RPBE at r²SCAN's lattice predicts that a S–H defect pair (S_P–H_i) in InP (charge 0, C3v symmetry, local vibrational mode: the highest of 4 found about its light atoms, mainly a stretch of In-H) (remark: the structure may be metastable in r2SCAN; rough, as the stretch pulls hard on its neighbours) has a harmonic wavenumber (64-site cell, one k-point) of 1256 cm-1.
r²SCAN gives Zr on Hf's site next to interstitial H in HfO2 (Pca21) (charge -1, C1 symmetry, local vibrational mode: the highest of 3) a harmonic wavenumber of 1570 cm-1 and a harmonic wavenumber (D in place of the defect's H) of 1121 cm-1.
rev-vdW-DF2 predicts that the band of the rock of CH3 bonded to C (mixed with the N-C stretch of CH2 bonded to C and N; C-C stretch of CH3 bonded to C; the 3rd highest in wavenumber of 4 such; one mode per cell) at the reacting site after the step O-H* + Hf(NEtMe)4 → O-Hf(NEtMe)3* + HNEtMe on a-SiO2 terminated by OH at an areal density of 4.1 nm⁻² (computational cell 1.5 nm² in area) (remark: such values missed their lab check in r2SCAN+rVV10; one small patch, and a learned potential made the glass; the product may have lower forms) has a harmonic wavenumber of 871 cm-1.
rev-vdW-DF2 predicts that the band of the antisymmetric Al-C stretch of CH3 bonded to Al (mixed with the skeletal bend at Al bonded to two C and two O; one mode per cell) at the reacting site after the step O-H* + AlMe3 → O-AlMe2* + CH4 on a-InGaZnO4 terminated by OH at an areal density of 6.9 nm⁻² (computational cell 1.2 nm² in area) (remark: such values missed their lab check in r2SCAN+rVV10; one small patch, and a learned potential made the glass; the product may have lower forms) has a harmonic wavenumber of 662 cm-1.
r²SCAN+rVV10 gives a gain peak (mostly the Ir-H stretch of IrH bonded to 9 Ir) in the infrared difference spectrum (after less before, reacting groups only, field normal to the surface, 20 cm-1 line width) of the step H2O → OH* + H* (H2O dissociates at a bond to H) on bare Ir(111) (1.0 nm² cell) (remark: such values missed their lab check in r2SCAN+rVV10; the product may have lower forms) a harmonic wavenumber of 2134 cm-1.
PBEsol at r²SCAN's lattice predicts that a Hf–H defect pair (Hf_Al–H_i) in AlN (charge 0, Cs symmetry, local vibrational mode: the 2nd highest of 3) has a harmonic wavenumber of 1442 cm-1.
RPBE at r²SCAN's lattice gives an As–Be defect pair (As_N–Be_Ga) in GaN (charge 0, Cs symmetry, local vibrational mode: the highest of 2, in a phonon gap) (remark: its lab check passed, but had no case like this) a harmonic wavenumber of 413 cm-1.
HSE predicts that a N–Ta defect pair (N_S–Ta_W) in 2H-WS2 (P63/mmc, No. 194) (2H polytype, at the measured lattice, charge 0, Cs symmetry, local vibrational mode: the 3rd highest of 4) has a harmonic wavenumber of 585 cm-1.
HSE06 at r²SCAN's lattice predicts that a N–Si defect pair (N_O–Si_Al) in α-Al2O3 (R-3c, No. 167) (charge -2, C1 symmetry, local vibrational mode: the only one, shared by the defect's N and Si) (remark: its lab check passed, but had no case like this) has a harmonic wavenumber of 1001 cm-1.
rev-vdW-DF2 predicts that the band of the C-H stretch of CH3 bonded to two Rh (the lower in wavenumber of 2 such; one mode per cell) at the reacting site before the step Me* + H* → CH4 (earlier: CH4 dissociates at a bond to H) on clean Rh(111) (computational cell 1.0 nm² in area) (remark: such values missed their lab check in r2SCAN+rVV10) has a harmonic wavenumber of 2387 cm-1.
rev-vdW-DF2 gives the band of the symmetric Si-N stretch of NH bonded to two Si (mixed with the rock of CH3 bonded to Si; Si-C stretch of CH3 bonded to Si; one mode per cell) at the reacting site after the step N-H* + SiMe3(NMe2) → N-SiMe3* + HNMe2 on (NH2 + H)/Si(100)-(2×1) with one pair on every dimer and all pairs oriented alike along the row (computational cell 1.2 nm² in area) (remark: the product may have lower forms) a harmonic wavenumber of 653 cm-1.
r²SCAN+rVV10 predicts that the band of the C-C stretch of CH bonded to two C and Ru (mixed with the bend of CH bonded to two C and Ru; the highest in wavenumber of 4 such; 4 modes per cell) at the reacting site after the step RuCp2 → C10H9Ru* + H* (RuCp2 dissociates at a C-H bond of a ring) on clean Ru(0001) (computational cell 1.0 nm² in area) (remark: such values missed their lab check in r2SCAN+rVV10; the product may have lower forms) has a harmonic wavenumber (intensity-weighted mean) of 1384 cm-1 and a harmonic wavenumber with D in place of H of 1333 cm-1.
GGA-PBEsol gives the band of the Zr-O stretch of OH bonded to Zr (one mode per cell) at the reacting site after the step O-HfCl3* + H2O → O-HfCl2(OH)* + HCl (earlier: HfCl4 binds at O-H and loses Cl as HCl) on hydroxylated (-111)-oriented monoclinic ZrO2 surface with 4.5 × 10¹⁴ bridging OH/cm² (computational cell 1.3 nm² in area) (remark: such values missed their lab check in r2SCAN+rVV10; the product may have lower forms; less sure, as it couples to atoms that were held) a harmonic wavenumber of 518 cm-1.
RPBE gives a C–N defect pair (C_Ge–N_Ge) in Ge (at the measured lattice, charge -1, C3v symmetry, local vibrational mode: the highest of 3, 2-fold degenerate) (remark: the cell may be too small) a harmonic wavenumber (64-site cell, one k-point) of 692 cm-1.
rev-vdW-DF2 predicts that the band of the skeletal bend at C bonded to three C and Hf (mixed with the skeletal bend at CH bonded to two C and Hf; the higher in wavenumber of 2 such; 3 modes per cell) at the reacting site after the step N-H* + Hf(MeCp)2Me(OMe) → N-Hf(MeCp)2(OMe)* + CH4 on β-Si3N4(0001) (NH2: 6.0 nm⁻², NH: 6.0 nm⁻²) (computational cell 1.5 nm² in area) (remark: such values missed their lab check in r2SCAN+rVV10; the product may have lower forms) has a harmonic wavenumber (intensity-weighted mean) of 616 cm-1.
rev-vdW-DF2 predicts that the band of the Si-H stretch of SiH2 bonded to C and Si (2 modes per cell) at the reacting site after the step SiH3CH3(g) → SiH2CH3* + H* (at the two atoms of one dimer (bare Si and bare Si)) on clean Si0.5Ge0.5(001)-2×1 (2.5 nm² cell) (remark: the product may have lower forms) has a harmonic wavenumber (intensity-weighted mean) of 2110 cm-1.
r²SCAN+rVV10 gives the band of the antisymmetric Hf-Cl stretch of Cl bonded to Hf (one mode per cell) at the reacting site after the step HfCl4 → HfCl3* + Cl* on clean Co(0001) (computational cell 0.8 nm² in area) (remark: such values missed their lab check in r2SCAN+rVV10; the product may have lower forms) a harmonic wavenumber of 351 cm-1.
HSE06 at r²SCAN's lattice gives C on As's site next to Ga on As's site in zinc-blende GaAs (F-43m) (charge +1, Cs symmetry, local vibrational mode: the highest of 3) (remark: the structure may be metastable in r2SCAN; the ground state's spin is unsure) a harmonic wavenumber (64-site cell, one k-point) of 611 cm-1.
HSE06 at r²SCAN's lattice predicts that a Ca–H defect pair (Ca_Y–H_i) in cubic Y2O3 (charge 0, C1 symmetry, local vibrational mode: the 3rd highest of 3, a bend or wag of H across its bond to O) has a harmonic wavenumber of 780 cm-1.
HSE predicts that a N–O defect pair (N_Se–O_Se) in 2H-WSe2 (P63/mmc, No. 194) (2H polytype, at the measured lattice, charge -1, C3v symmetry, local vibrational mode: the 3rd highest of 5, shared by the defect's N and O) has a harmonic wavenumber of 524 cm-1.
r²SCAN+rVV10 predicts that the band of the bend of OH bonded to two La (mixed with the bend of OH bonded to three La; one mode per cell) at the reacting site after the step O-H* + MoO2Cl2 → O-MoO2Cl* + HCl on hydroxylated hexagonal La2O3(0001), with 10.0 OH per nm² (1.2 nm² cell) (remark: such values missed their lab check in r2SCAN+rVV10; one of several forms of this termination; the product may have lower forms; less sure, as it couples to atoms that were held) has a harmonic wavenumber of 496 cm-1 and a harmonic wavenumber with D in place of H of 360 cm-1.
PBEsol at r²SCAN's lattice predicts that a N–Sn defect pair (N_C–Sn_C) in cubic diamond (C) (charge -1, Cs symmetry, local vibrational mode: the only one, an asymmetric C-N-C stretch) has a harmonic wavenumber of 1570 cm-1.
RPBE at r²SCAN's lattice predicts that interstitial O next to interstitial O in bixbyite In2O3 (Ia-3) (charge -2, C1 symmetry, local vibrational mode: the highest of 5, mainly a stretch of O-O) (remark: its lab check passed, but had no case like this) has a harmonic wavenumber (80-site cell, one k-point) of 860 cm-1.
PBEsol at r²SCAN's lattice gives a C–vacancy defect pair (C_Si–V_Si) in 3C-SiC (3C polytype, charge -1, Cs symmetry, local vibrational mode: the 2nd highest of 3, in a phonon gap) (remark: its lab check passed, but had no case like this) a harmonic wavenumber of 704 cm-1.